First-principles data

- CaH2 [P4_2/nmc], under 16 GPa pressure: PBE enthalpy relative to the P42/mnm structure -241.9 meV/atom